Crystal  Symmetry  System  Method  Surface energy σ [J m-2]
gamma-TiAl  -  (110)-oriented surface, 8.0 Å film  PBE  1.66
antifluorite Mg$_{2}$Ge  Fm-3m, cubic  (111)-oriented surface, 7.4 Å film  PBEsol+D3(BJ)  1.00